Computed values

[DD-r²SCAN] Si2N2O (Cmc2_1), V_N center, net spin moment: 0 μB for charge +3, 1 μB for charge +2 (remark: the same atoms are lower as another defect; one charge is never the lowest (negative U)): mass-weighted lattice relaxation ΔQ between the +3 and +2 charge states = 5.74 amu^½ Å, maximum atomic displacement between charge states +3 and +2 = 0.81 angstrom
[HSE06 ΔSCF on r²SCAN+rVV10 geometries] adsorbate-free Si(100) with buckled Si-Si dimers in a p(2×2) arrangement, Cl atom (bonded to Si, and to Si of the surface) of intact adsorbed SiMe3Cl, at a coverage of 0.85/nm² (remark: not checked against measurements; at best metastable, as a reacted form is lower): shift in chlorine 2p3/2 binding energy from that of chlorine bonded to silicon in trimethylchlorosilane (TMCS) vapor = 0.17 eV
[r²SCAN+rVV10] bare amorphous InGaZnO4, O atom (in C6H15O3Si; bonded to C and Si; one of 2 alike) of reacted Si(OEt)4 (split into C6H15O3Si (on O and Zn) and C2H5O (on Zn)), coverage 0.86 per nm² (remark: one small patch, and a learned potential made the glass; other products may be lower): oxygen–carbon bond length = 1.44 angstrom, oxygen–silicon bond length = 1.61 angstrom, height above the topmost non-hydrogen atom of the adsorbate-free surface = 1.2 angstrom
[r²SCAN-D4//PBE0-D3(BJ)] gas-phase reaction SiBr2(CH3)2 → SiBr(CH2)(CH3) + HBr (remark: not checked against measurements): Δ_rH(298 K) = 323.4 kJ/mol
[transition-state theory on ωB97M-V//r²SCAN+rVV10] amorphous Al2O3 with 7.2 OH per nm², reaction O-H* + SiMe3(OMe) → O-SiMe3* + MeOH (SiMe3(OMe) = methoxytrimethylsilane), 1.11 nm² cell, gas at 10 Pa (remark: r2SCAN+rVV10 missed its lab check on sticking probabilities; crowded by its periodic images; one patch of a glass that a learned potential made; the slab has a lower form): log₁₀ of the net reaction rate per surface site (s⁻¹) at 150 °C, side reactions ignored = -4.2, log₁₀ of the net reaction rate per surface site (s⁻¹) at 250 °C, side reactions ignored = -3.8, log₁₀ of the net reaction rate per surface site (s⁻¹) at 350 °C, side reactions ignored = -3.5, log₁₀ of the net reaction rate per surface site (s⁻¹) at 450 °C, side reactions ignored = -3.3
[transition-state theory on rev-vdW-DF2//r²SCAN+rVV10] methylated a-SiO2 slab modeling SiOCH, bearing 2.8 Si-CH3 groups and 1.4 OH groups per nm², RuO4 adsorbed on a full inhibitor layer of HCOOH (bound by HCOOH + OH* → CHO2* + H2O; 1.4 per nm²), less one molecule per cell,, slab cell with a surface area of 1.45 nm² (remark: not checked against measurements; one patch of a glass that a learned potential made; the slab may have a lower form; with estimated vibrations): Arrhenius parameter E_a of molecular desorption at 250 °C = 0.32 eV, log10 of the first-order rate constant for molecular desorption in s⁻¹ at 150 °C = 11.6, log10 of the first-order rate constant for molecular desorption in s⁻¹ at 250 °C = 12.4, log10 of the first-order rate constant for molecular desorption in s⁻¹ at 350 °C = 12.8
[r²SCAN] GaN (P6_3mc), ordered alloy formed by replacing 1 out of every 2 Ga atoms with Al, B4 (wurtzite) lattice, electrically neutral P3m1 cell of GaAlN2, layered ordering with all-Al (0001) planes, [-12-10] shear deformation on (10-10), all other stresses held at zero: true stress in shear at 21% strain = 19.7 GPa, true stress in shear at 24.5% strain = 20.6 GPa, true stress in shear at 28% strain = 20.5 GPa, true stress in shear at 31.5% strain = 18.9 GPa
[HSE06 at r²SCAN's lattice] zinc-blende GaAs (F-43m), Si_Ga-H_i pair, charge state 0, C_3v symmetry: Si–H bond length at the defect (64-site supercell, single k-point) = 1.526 angstrom